Computed values

Ti2Ca3O7 (I4/mmm)
functional: r2SCAN
elastic constant (C11): 320 GPa
elastic constant (C12): 79.9 GPa
elastic constant (C13): 101 GPa
elastic constant (C33): 302 GPa
elastic constant (C44): 89.5 GPa
elastic constant (C66): 90.4 GPa

Zn2Ca3Si3 (Cmcm)
functional: r2SCAN
computed band gap: 0.00 eV

Ca2Mg5As3N2 (I4/mmm)
functional: r2SCAN
permittivity at 633 nm (ε1): 4.7
permittivity at 633 nm (ε2): 0.74

PtHF6 (C2/m)
functional: r²SCAN+rVV10 shifted to the HSE06 gap
refractive index at 589 nm (at 23° from c): 1.91
refractive index at 589 nm (at 50° from a): 2.61
refractive index at 589 nm (along b): 2.85

V2BiLuO8 (I-4m2)
functional: r2SCAN
formation energy: -2.67 eV per atom

AuNi4Dy (F-43m)
functional: r2SCAN
nearest neighbours (Ni–Ni): 2.42 Å
nearest neighbours (Ni–Au): 2.86 Å
nearest neighbours (Dy–Ni): 2.87 Å

ordered Hf0.5Zr0.5W2 (F-43m)
functional: r2SCAN
interband ε2 (3 eV): 19
interband ε2 (5 eV): 11

PdLaPO (P4/nmm)
functional: r2SCAN
wavelength (dip in reflectance): 700 nm
reflectance (dip in reflectance): 12 %

AuLi2 (Pnma)
functional: r2SCAN
states at the Fermi level: 0.29 per eV per atom

CaLaMg14 (P-6m2)
functional: r2SCAN
interband ε2 (0.5 eV): 190
interband ε2 (0.75 eV): 111
interband ε2 (1 eV): 60
interband ε2 (1.25 eV): 43
interband ε2 (1.5 eV): 29
interband ε2 (2 eV): 11

Sc2TiTe4 (C2/m)
functional: r²SCAN+rVV10
gap slope with pressure: -65.5 meV/GPa
computed gap slope with log volume: 3.20 eV
computed least direct gap slope with log volume: 1.90 eV
log moment slope with log volume: 0.81
hydrostatic bulk modulus: 48.8 GPa

Mg3TiTa3N8 (R-3m)
functional: r2SCAN
absorption of a small sphere in water (400 to 700 nm): 4.7 μm²/μm³
absorption of a small sphere in water (700 to 1350 nm): 9.6 μm²/μm³